Computed values

crystal; symmetry; functional; volume [Å³/atom]
MoZn3; P4/mmm; HSE; 14.7